## initially bare 4H-SiC(11-20), after adsorbing 3.7 HBr per nm², 1.07 nm² cell
r²SCAN+rVV10 results
remark: from a provisional projection
initial-state average ICOHP of the back bonds to C left unbroken, for surface Si that gains 1 added Br neighbors: -8.46 eV
average Si-C back-bond ICOHP after surface modification (unbroken bonds, surface Si with 1 added Br): -7.37 eV